DFT results

With DFT (PBE), we obtain for the (11-20) GaBNP surface in #160 (9.6 Å film) an average nearest-neighbor distance of 1.733 Å, a film thickness (nucleus to nucleus) of 8.489 Å and a separation of the closest pair of atoms of 1.419 Å.
With DFT (PBE), we obtain for the (0001) beta-Si$_{3}$N$_{4}$ surface in #176 (4.4 Å film) (remark: doubtful: it includes the strain energy of another functional's geometry) an E$_{surf}$ of 2.8 J m⁻². In the lab, Si3N4 (phase not stated) shows a mean surface energy of 1.8 J/m² (clean powder).
With DFT (PBEsol), we obtain for the (110) Ti$_{2}$ZnSn surface in #47 (11.8 Å film) an average nearest-neighbor distance of 2.774 Å, a film thickness (nucleus to nucleus) of 10.28 Å and a separation of the closest pair of atoms of 2.702 Å.
With rev-vdW-DF2, we obtain for GeSb$_{2}$Se$_{4}$ in #160 (remark: doubtful: the gap is so narrow that the bands may be inverted) an electron band mass of 0.15 m0.
Calculations on a (001) film of AlTaO4 (about 10 Å thick, with Te for the outermost O) with HSEsol yield an E$_{vac}$ − E$_{CBM}$ of 4.1 eV.
With DFT (PBEsol), we obtain for a neutral Ge interstitial in In2GeSiO7 in Cm (33-atom cell, from the pure elements) a formation energy E$_{f}$ of 3.3 eV.
Calculations on a (001) film of ZnSnO3 (about 12 Å thick, with Se for the outermost O) with DFT (r2SCAN) yield a Fermi-level density of states of 0.072 states/eV per atom.
With DFT (PBE), we obtain for neutral As on the In site ($\mathrm{As_{In}}$) (next to 1 As and 3 P) in ordered InP$_{0.5}$As$_{0.5}$ in #160 (32-atom cell, from the pure elements) a formation energy E$_{f}$ of 1.7 eV.
Calculations on the (001) ordered Hf$_{0.5}$Zr$_{0.5}$O$_{2}$ surface in #113 (12.9 Å film) with DFT (r2SCAN) yield a theoretical band gap E$_{g}$ of 4.1 eV.
With DFT (PBE), we obtain for a Ge-for-Al substitution ($\mathrm{Ge_{Al}}$) (next to 8 Al, 3 Hf and 1 Nb) in HfNbAl$_{6}$ in #12 (1 in 18) a unit cell dimension a of 9.573 Å, a cell length b of 3.892 Å, a c-axis length of 7.804 Å, a mean distance between the dopant and its 12 nearest neighbours of 2.898 Å and a volumetric strain based on volume per atom of -0.337 %.
Calculations on Ti3MoCN3 in Amm2 with DFT (r2SCAN) yield a mean density of states in a window of roughly ±0.4 eV centred on E$_{F}$ of 0.335 states/eV per atom.
Calculations on Si$_{3}$CGe$_{2}$ in #156 with DFT (r2SCAN) yield a mean density of states in a window of roughly ±0.4 eV centred on E$_{F}$ of 0.113 states/eV per atom.